When CaB6O4N4 [C2/c, monoclinic] is calculated with HSE06 hybrid DFT, the calculated smallest direct band-gap energy Eg,dir is 6.09 eV, the crystal density is 2.48 g/cm3 and the E_compound − E_competing phases is 30 meV per atom. When GaGeSe [R-3m, rhombohedral] is calculated with HSE06 hybrid DFT, the calculated smallest direct band-gap energy Eg,dir is 1.04 eV and the calculated band gap in the presence of spin-orbit coupling is 0.99 eV. We ran HSE06 hybrid DFT on GaHfNbO6 [Pna21] and found that its calculated smallest direct band-gap energy Eg,dir is 5.29 eV, its crystal density is 7.30 g/cm3 and its E_compound − E_competing phases is 32 meV per atom. When CsDy3Se5 [Pnma, orthorhombic] is calculated with HSE06 hybrid DFT (remark: 4f levels left out), the calculated smallest direct band-gap energy Eg,dir is 2.05 eV.